Calculated properties

- La5GeTe4 (space group I4/m): r2SCAN+rVV10 bulk modulus 60 GPa
- V2O3F (space group Imma): r2SCAN+U bulk modulus 152 GPa
- Ca2BiIrO6 (calcium bismuth iridium oxide) (space group R-3): r2SCAN meta-GGA bulk modulus 128 GPa
- LaNiC2 (lanthanum nickel carbide) (space group Amm2): r2SCAN meta-GGA bulk modulus 141 GPa